First-principles data

- polar Pca2₁ HfO₂ containing Mg on 3.12% of cation sites together with compensating O-site vacancies on 1.56% of O sites, film orientation (111), biaxial strain -3%, one Hf₃₁MgO₆₃ SQS, switching path: uniform, via tetragonal: HSE06 on r2SCAN+rVV10 geometries (remark: not checked against measurements) switching barrier 25.5 meV per formula unit